Simulation summary

Sr2BiI (space group R-3m, #166) | r2SCAN+rVV10 | formation enthalpy -1.5 eV/atom
HfTeCl3 (space group P2/c) | r2SCAN | bulk elastic modulus 8 GPa
Zr2(CN2)N2 (space group P-3m1, #164) | HSE06 | mean atomic volume 12 Å³/atom
γ-Fe2SiO4 (space group Fd-3m, #227) | r2SCAN+U | D_calc 4.82 g/cm^3 | E_hull (compound itself excluded from the hull) 16 meV/atom [lab value: density 4.848 g/cm³ (γ, 298 K)]
BaAu3Ga4 (001) (space group P4/mmm, #123) | r2SCAN | workfunction 1.6 eV
CsRuIr2As3 (space group P2_1/m, #11) | r2SCAN | calculated VBM–CBM gap 0.0 eV
Fe2GeAs (space group P21/c), (110) surface | r2SCAN | workfunction 4.8 eV
BiScO4 (11-1) (space group P2/c, #13) | r2SCAN (remark: a learned potential puts a cut that couldn't be used 0.09 J/m² lower) | E_vac − E_VBM (semilocal DFT) 7.72 eV | semi-local DFT electron affinity (EA) 6.05 eV
Sr6Zn3Ga2Ge2Se16 (space group I2_13, #199) | r2SCAN+rVV10 | D_calc 4.92 g/cm^3 | crystal binding energy relative to isolated atoms 3.90 eV/atom
ZrRe2 (11-20) (space group R-3m, #166) | r2SCAN | surface energy σ 3.0 J/m²
Ti3VCo2O (space group Fd-3m, #227) | PBEsol (remark: the magnetic order is undecided) | net magnetic moment μ 0.1 μ_B/atom
double perovskite La2MgZrO6 | HSE06 (remark: without LO-TO splitting) | ω_max(Γ) 686 cm^-1